Computed values

Task: estimate the PBEsol result for K2BaCd2Se4 in C2/m, #12.
Answer: elastic Debye temperature 149.6 K

Task: estimate the r2SCAN result for TiPdGe in Pnma, #62.
Answer: elastic Debye temperature 408.1 K

Task: estimate the PBEsol result for PtAg3 in I4/mmm, #139.
Answer: elastic Debye temperature 240.7 K

Task: estimate the WC result for ScInPo2 in P-3m1, #164.
Answer: elastic Debye temperature 158.7 K